Calculated properties

| Formula | Space group | Method | Result |
|---|---|---|---|
| CrRh | No. 12 | r²SCAN | energy above hull 38 meV/atom |
| CeLuCu2O2Te2 | No. 99 | r²SCAN | energy above hull 56 meV/atom |
| NpIr2Si2 | P4/nmm | r²SCAN | energy above hull 10 meV/atom |
| NiPd6Zn | No. 123 | r²SCAN | energy above hull 39 meV/atom; states at Fermi level 0.92 per eV per atom; unenhanced Sommerfeld coefficient 17.36 mJ/(mol K²) |
| Zr2CuSi | P21/m | r²SCAN | energy above hull 46 meV/atom; cohesive energy 5.59 eV/atom; states at Fermi level 0.59 per eV per atom; unenhanced Sommerfeld coefficient 5.52 mJ/(mol K²) |
| Nb2Mn3Fe | No. 5 | r²SCAN | energy above hull 44 meV/atom |
| Tb2Tl | Pmmn | r²SCAN | energy above hull 15 meV/atom |
| BiMgF6 | No. 148 | r²SCAN | energy above hull 68 meV/atom; cohesive energy 3.93 eV/atom; formation energy with spin-orbit coupling -2.695 eV/atom |
| CsPbNpTe3 | No. 11 | r²SCAN+rVV10 | energy above hull 67 meV/atom |
| AuNpI5 | No. 15 | r²SCAN+rVV10 | energy above hull 86 meV/atom |
| V6GaAl5 | Immm | r²SCAN | energy above hull 35 meV/atom |
| TiMnFe | No. 74 | r²SCAN | energy above hull 23 meV/atom |
| PdAu3F9 | No. 9 | r²SCAN | energy above hull 125 meV/atom |
| CrMnFeGe | No. 119 | r²SCAN | energy above hull 84 meV/atom; cohesive energy 3.85 eV/atom; states at Fermi level 0.58 per eV per atom; unenhanced Sommerfeld coefficient 5.48 mJ/(mol K²); density 7.25 g/cm³ |
| La2RuSi2 | No. 12 | r²SCAN | energy above hull 54 meV/atom; cohesive energy 5.48 eV/atom; states at Fermi level 0.47 per eV per atom; unenhanced Sommerfeld coefficient 5.55 mJ/(mol K²); density 6.31 g/cm³ |
| Sm2Cu2In | No. 127 | r²SCAN | energy above hull 0.0 meV/atom |